Compound & Symmetry & Case & Theory & ΔEf [eV atom⁻¹] & lab value \\
\hline
SrTeBr & P4/nmm & - & r2SCAN+rVV10 & -1.80 & - \\
HIO3 & P212121 & - & r2SCAN+D4 & -0.51 & formation enthalpy = -230.1 kJ/mol (single crystal, 298 K) \\
Ti2CuBe2 & P4/mbm & - & DFT-r2SCAN & -0.15 & - \\
Y2Sb2TeI & P4/nmm & - & DFT-PBE & -1.05 & - \\
Rh3InSnSb & P-6m2 & - & DFT-r2SCAN & -0.49 & - \\
V3RhH & P42/mmc & - & DFT (LDA) & -0.31 & - \\
La3InC & Pm-3m & - & DFT-r2SCAN & -0.44 & - \\
Pb2PdMo2Se4 & P-3m1 & - & r2SCAN+rVV10 & -0.50 & - \\
BaAu2Sb2 & P4/nmm & - & DFT-r2SCAN & -0.67 & - \\
Mg2InTe2I3 & P3m1 & - & r2SCAN+rVV10 & -0.94 & - \\
Li3MgPt2Ge2 & R3m & - & DFT-PBEsol & -0.63 & - \\
RhVO4 & Cc & spin-restricted & r2SCAN+rVV10 & -1.89 & - \\
IrPd6Pt9P2 & C2/m & - & DFT-r2SCAN & -0.19 & - \\
Ba3SeS2 & P-3m1 & - & DFT-r2SCAN & -2.41 & - \\
NaWSbO6 & R3 & - & DFT-r2SCAN & -1.96 & - \\
RbSnIBr2 & P4/mbm & - & r2SCAN+rVV10 & -1.20 & - \\